Calculated properties

compound, symmetry, case, method, remark, result
Mo4W8V, R-3m, "(10-11) slab, thickness t = 11.4 Å", PET-OMAD-S (machine-learned potential), -, E_surf 3.67 J m-2
Ni5Pt3Fe4, Pm, -, PBEsol+DMFT, -, maximum long-time d-shell magnetic moment in the paramagnetic phase 2.535 μB; largest unscreened (instantaneous) d-shell local moment 2.775 μB
Ga3ZnLa, P2_1/m, "(001) slab, thickness t = 11.4 Å", HSE06, -, workfunction 4.50 eV
CdI2-type titanium ditelluride, -, "point defect Co_Ti, substituted fraction x = 1/9", optB88-vdW, doubtful: it includes the strain energy of another functional's geometry, substitution energy E_sub 2.18 eV
Zn3RhCa3, P-1, "point defect Zr_Ca (8-fold site), substituted fraction x = 1/12", HISS, -, mean density of states in a window of roughly ±0.4 eV centred on EF 0.462 states/eV per atom
HgS, P42/mnm, "(110) surface, 12.7 Å film", LDA, -, electron affinity (EA) 5.34 eV
KBr3 (potassium tribromide), R-3m, "(10-10) slab, thickness t = 10.7 Å", HSE06, -, electron affinity (EA) 3.84 eV
USn3, Pm-3m, "(111) surface, 7.9 Å film", PBEsol, not the ground state; doubtful, average nearest-neighbor distance 3.137 Å; film thickness t from the outermost nuclear positions 5.566 Å; closest atom–atom distance 3.068 Å
PtY2, Pnma, "(001) slab, thickness t = 8.7 Å", PET-OMat-S (machine-learned potential), -, E_surf 0.78 J m-2
CdK2GeSe4, I-42m, "(100) slab, thickness t = 4.0 Å", HISS, -, theoretical bandgap energy 3.32 eV
Ba3ScTa2O9, P-3m1, -, v2-sregTM, -, mean density of states in a window of roughly ±0.4 eV centred on EF 0.196 states/eV per atom
epsilon-indium monoselenide, P-6m2, "point defect Ag_In (site 1 of 2), substituted fraction x = 1/16", DD-PBE0, -, theoretical gap between the highest occupied and lowest unoccupied levels 0.457 eV